First-principles data

When the gas-phase reaction Al(N(CH3)2)2Cp → Al(CH3NCH2)Cp + HN(CH3)2 is calculated with ωB97M(2)//PBE0-D3(BJ) (remark: not checked against measurements), the ΔHr(T = 298 K) is 246.2 kJ/mol.

When the electron-induced dipolar dissociation of gaseous TaCl3(NH2) into Cl⁻ and TaCl2(NH2)⁺ is calculated with r2SCAN-D4//ωB97X-D3(BJ) (remark: not checked against measurements), the 0 K thermochemical limit for the reaction is 7.77 eV.

When GeCl3I → GeCl2I + Cl (gas phase) is calculated with PBE0-D3(BJ)//ωB97X-D3(BJ) (remark: not checked against measurements), the BDE at 0 K is 3.60 eV.

We ran ωB97M-V//ωB97X-D3(BJ) on the unimolecular gas-phase decomposition of Al(NCO)3 to Al(NCO)2 + NCO (remark: not checked against measurements) and found that its BDE at 0 K is 5.39 eV.

We ran r2SCAN+rVV10 on the etch step (*N)2(*NH)SiF + HF(g) + NH3(g) → (*N)(*NH)SiF2 + *NH + NH3(g) (HF breaking the Si-N back bond (to *N), with NH3 as the proton's relay) on β-Si3N4(0001) with 6.0 NH2 and 6.0 NH per nm² (1.50 nm² cell) and found that its length of the newly formed Si-F bond in the product is 1.60 Å and its length of the newly formed N-H bond in the product is 1.01 Å.

We ran HSE06 ΔSCF on r2SCAN geometries on N substituting for O next to Nb substituting for Sn in rutile stannic oxide in #136 (charge 0, atom: Sn with 5 O at 2.05 to 2.08 Å and 1 N at 2.08 Å, 2.1 Å from the defect) (remark: such values missed their lab check, which had only other elements) and found that its Sn 3d core-level binding energy shift from the defect-free crystal is -0.22 eV.

We ran HSE06 on r2SCAN+rVV10 geometries on polar orthorhombic (space group No. 29, Pca2_1) HfO2 containing W on 6.25% of cation sites and compensating cation-site vacancies on 3.12% of cation sites (cell relaxed to zero stress, single Hf29W2O64 SQS, all units switched together through Pbcm, oxygen penetrating the cation planes) and found that its calculated band-gap energy (at the transition state) is 3.81 eV.

We ran B2GP-PLYP-D3(BJ)//ωB97X-D3(BJ) on gaseous V(SiH3)3 (name: tris(silyl)vanadium) (remark: not checked against measurements; spin-contaminated) and found that its ionisation energy (vertical) is 7.12 eV, its adiabatic ionisation potential (AIP) for forming the rearranged cation is 5.64 eV, its vertical electron affinity is 0.96 eV and its electron affinity E(optimized neutral) − E(optimized anion) is 2.57 eV.

We ran DFT (r2SCAN) on gallia in #12 (isostructural with β-Ga2O3, a > c > b, 104° between a and c, [001] tensile strain under uniaxial stress conditions) and found that its smallest gallium–oxygen separation at maximum stress between atoms that were neighbours at zero strain is 1.85 Å and its max. Ga-O interatomic distance at max. stress (zero-strain neighbor list) is 2.09 Å.

We ran transition-state theory on ωB97M(2)//PBE0-D3(BJ) with Lindemann falloff on the gas-phase reaction Sc(Me-amd)Cp2 → Sc(CH3)Cp2 + CH3NCNCH3 (Me-amd: N,N'-dimethylacetamidinate) (remark: the same calculation in ωB97M-V missed its lab check on main-group rates; the saddle lies below the separated products; a bond opens before this saddle, over an unknown barrier) and found that its decadic logarithm of the maximum rate coefficient in s⁻¹ at 300 °C in 100 Pa of N2 is -9.6.

We ran ωB97M-V//r2SCAN+rVV10 on the reaction Zn(OCH3)2* → Zn vacancy + Zn(OCH3)2(g) at a top Zn atom (originally bonded to 4 Cl) on (100) face of ZnCl2 in the δ phase (1.82 nm² slab cell) (remark: not checked against measurements) and found that its desorption energy of the etching product is 3.56 eV.

We ran DFT (PBEsol) on monoclinic (P21/c) Hf0.5Zr0.5O2 with Gd on 6.25% of the cation sites, Sc on 6.25% of the cation sites and compensating vacancies on 3.12% of the O sites (stress-free, one quasi-random Hf14Zr14Gd2Sc2O62 cell) and found that its εr^S (static, mean) is 18.9, its lowest eigenvalue of the clamped static dielectric tensor is 16.1, its middle eigenvalue of the static dielectric tensor at fixed strain is 19.4 and its highest principal static k value at fixed strain is 21.3.

We ran RPBE//rev-vdW-DF2 on the dissociation of adsorbed CH3I into adsorbed CH3 and I on the N/Ti-terminated TiN(100) surface (remark: the reactant is unbound in this method, so this means little) and found that its activation energy (Ea) relative to the adsorbed reactant state is 0.36 eV.

We ran r2SCAN+rVV10 on the reaction Si-H + H2 → Si-H + H2 of one molecule with one Si-H bond in hydrogenated amorphous Si network (H12Si108) in which 10% of the atoms are H (at one 1.5 Å bond picked for a low product, with the attacked Si bonded to 1 H and 3 Si, and the leaving H to 1 Si) (remark: a learned potential made the glass; other bonds change too; some cells of the glass have a lower form; counted from a lower form of the glass) and found that its zero-point vibrational energy (ZPVE) correction to the saddle-point energy relative to the free molecule and the gas-free glass is 0.03 eV.

We ran HSE06 on r2SCAN+rVV10 geometries on an unsupported 6-cation-layer (010) slab cleaved from ferroelectric o-Hf0.5Zr0.5O2 (Pca21) (c as the polar axis, Hf layers alternating with Zr layers, each surface carrying 1 adsorbed H2O per 27 Å²) (remark: not checked against measurements; sensitive to the arrangement of H) and found that its unsigned vacuum potential jump ΔV_vac between opposite faces is 0.01 eV and its shift in bulk-based ionization potential from the bare-slab value (averaged over both surfaces) is -0.81 eV.

When the reaction P-O + H2O → P-OH + H-O of one molecule with one P-O bond in borophosphosilicate glass with three B and two P to 14 Si (modelled as Si28B6P4O75) (at one 1.57 Å bond picked for a low transition state, with the attacked P bonded to 4 O, and the leaving O to 1 P and 1 Si at an angle of 128° to the bond) is calculated with r2SCAN on r2SCAN+rVV10 geometries (remark: barely checked against measurements; the glass is a bond-switching model; probably about 0.2 eV too low, to judge by coupled cluster on molecules; the highest of 2 saddles; the H passes by way of another atom; a higher saddle may lie on the way), the E(TS) − E(free molecule) − E(empty glass) is 0.97 eV and the transition-state energy above the molecule's lowest state beside the bond is 1.33 eV.